Simulation summary

| Formula | Space group | Functional | Result |
|---|---|---|---|
| chalcopyrite CuGaS2 | - | an optimally tuned hybrid (PBE-based, with a spin-orbit correction) | calculated Eg,dir − Eg,fund (OT hybrid functional) 0.00 eV |
| Li2BeSiO4 | No. 7 | an optimally tuned hybrid (PBE-based) | calculated Eg,dir − Eg,fund (OT hybrid functional) 0.29 eV; optimally tuned αSR 37.2 %; spread Ω of the Wannier function used in the optimal tuning 0.90 Å² |
| Ca3O2(OH)2 | No. 166 | an optimally tuned hybrid (PBE-based) | calculated Eg,dir − Eg,fund (OT hybrid functional) 0.00 eV; optimally tuned αSR 28.4 %; spread Ω of the Wannier function used in the optimal tuning 1.21 Å² |
| Ac3SbSe3 | No. 5 | an optimally tuned hybrid (PBE-based, with a spin-orbit correction) | calculated Eg,dir − Eg,fund (OT hybrid functional) 0.04 eV |
| sodium lanthanum beryllium nitride (NaLaBe4N4) | No. 97 | an optimally tuned hybrid (PBE-based, with a spin-orbit correction) | calculated Eg,dir − Eg,fund (OT hybrid functional) 0.07 eV |
| Cs2InAlO4 | I-4 | an optimally tuned hybrid (PBE-based, with a spin-orbit correction) | calculated Eg,dir − Eg,fund (OT hybrid functional) 0.00 eV |
| lithium aluminum oxide (LiAlO2) | No. 166 | an optimally tuned hybrid (PBE-based) | calculated Eg,dir − Eg,fund (OT hybrid functional) 0.00 eV; optimally tuned αSR 36.4 %; spread Ω of the Wannier function used in the optimal tuning 0.86 Å² |
| chalcopyrite CuBSe2 | - | an optimally tuned hybrid (PBE-based, with a spin-orbit correction) | calculated Eg,dir − Eg,fund (OT hybrid functional) 0.00 eV |
| CdP2O6 | No. 15 | an optimally tuned hybrid (PBE-based, with a spin-orbit correction) | calculated Eg,dir − Eg,fund (OT hybrid functional) 0.00 eV |
| sodium calcium arsenide (NaCaAs) | No. 62 | an optimally tuned hybrid (PBE-based, with a spin-orbit correction) | calculated Eg,dir − Eg,fund (OT hybrid functional) 0.00 eV |
| LaTeF | No. 194 | an optimally tuned hybrid (PBE-based, with a spin-orbit correction) | calculated Eg,dir − Eg,fund (OT hybrid functional) 0.00 eV |
| ZrS2Cl2 | No. 2 | an optimally tuned hybrid (PBE-based, with a spin-orbit correction) | calculated Eg,dir − Eg,fund (OT hybrid functional) 0.05 eV |